Calculated properties

With GGA-PBEsol, we obtain for CsLaO2 (space group P6_3/mmc, #194) a hole mass (harmonic mean over directions) of 1.512 m_e.
With GLLB-SC, we obtain for rock-salt MgS (space group Fm-3m) (+2% biaxial strain in the (001) plane) a hole mass (harmonic mean over directions) of 0.579 m_e.
Calculations on cubic perovskite PbTiO3 (under 12 GPa) with GLLB-SC yield a hole mass (harmonic mean over directions) of 0.499 m_e.
Calculations on LiCaHGeO4 (space group P2_1, #4) with PBE+D3(BJ) yield a hole mass (harmonic mean over directions) of 1.775 m_e.
With LDA, we obtain for SiC (space group P-6m2, #187) (under biaxial strain of +3.6% in the (0001) plane) (remark: doubtful) a hole mass (harmonic mean over directions) of 0.707 m_e. In the lab, unstrained SiC (alpha, wurtzite, P63mc) shows a hole mass of 1 m_e (300 K).
Calculations on Pb2HfSnO6 (space group Amm2, #38) with GGA-PBEsol yield a hole mass (harmonic mean over directions) of 0.628 m_e.
With GGA-PBE, we obtain for Ba2ZrTiO6 (space group Fm-3m, #225) (uniaxially strained by -1% along [111]) (remark: doubtful) a hole mass (harmonic mean over directions) of 1.254 m_e.
With r²SCAN, we obtain for alpha-B6O (uniaxially strained by -3% along [0001]) a hole mass (harmonic mean over directions) of 0.483 m_e, an energy relative to the unstrained cell of 10.39 meV/atom and a uniaxial stress, positive in tension of -15.07 GPa.
Calculations on Cd3AlGaSnO8 (space group Cm, #8) ((010)-plane biaxial strain: +2%, cell clamped out of plane) with GGA-PBE (remark: doubtful) yield a hole mass (harmonic mean over directions) of 2.678 m_e.
Calculations on HfZrNi2Sn2 (space group R3m) with GGA-PBE yield a hole mass (harmonic mean over directions) of 0.597 m_e.
Calculations on CSi5N8 (space group I-4, #82) (uniaxially strained by -1% along [001]) with LDA (remark: doubtful) yield a hole mass (harmonic mean over directions) of 1.458 m_e.
With r2SCAN+rVV10, we obtain for Y2AlN3 (space group P-3m1, #164) (under 8 GPa) a hole mass (harmonic mean over directions) of 0.432 m_e.
Calculations on A-La2O3 (uniaxially strained by +2% along [1-100], zero transverse strain) with r2SCAN+D3(BJ)-ATM (remark: doubtful) yield a hole mass (harmonic mean over directions) of 1.918 m_e.
With r²SCAN, we obtain for Cd3Ga2SiO8 (space group Cm, #8) (remark: doubtful) a hole mass (harmonic mean over directions) of 2.077 m_e.
With PBE+D3(BJ), we obtain for MgCd3S2Se2 (space group P3m1, #156) a hole mass (harmonic mean over directions) of 0.316 m_e.
With GGA-PBE, we obtain for SiO2 (space group C2/c) (-2.25% biaxial strain in the (001) plane, other dimensions held) (remark: doubtful) a hole mass (harmonic mean over directions) of 2.748 m_e.
Calculations on KTaO3 (space group Pm-3m) (+2.4% biaxial strain in the (111) plane) with GGA-PBEsol (remark: doubtful) yield a hole mass (harmonic mean over directions) of 1.510 m_e.
With GFN1-xTB (tight binding), we obtain for HfTi3O8 (space group Immm, #71) a hole mass (harmonic mean over directions) of 0.795 m_e.
Calculations on Tl2Y2S3O (space group Pm, #6) (under biaxial strain of -2% in the (001) plane) with GGA-PBEsol yield a hole mass (harmonic mean over directions) of 0.392 m_e, an energy relative to the unstrained cell of 7.104 meV/atom and a mean in-plane stress, positive in tension of -2.388 GPa.
With optB88-vdW, we obtain for AlNbO4 (space group P-4m2) (remark: doubtful) a hole mass (harmonic mean over directions) of 1.053 m_e.
With GGA-PBEsol, we obtain for In5GaAs2P4 (space group P1, #1) (uniaxially strained by -3% along [010]) a hole mass (harmonic mean over directions) of 0.085 m_e, an energy relative to the unstrained cell of 6.363 meV/atom and a uniaxial stress, positive in tension of -2.616 GPa.
Calculations on zabuyelite (Li2CO3) (under biaxial strain of -0.75% in the (100) plane) with GGA-PBE (remark: doubtful) yield a hole mass (harmonic mean over directions) of 5.392 m_e.
Calculations on KCrP2O7 (space group C2, #5) with r²SCAN (remark: doubtful) yield a hole mass (harmonic mean over directions) of 5.210 m_e.
Calculations on In2Al3As5 (space group R3m, #160) with LDA yield a hole mass (harmonic mean over directions) of 0.133 m_e.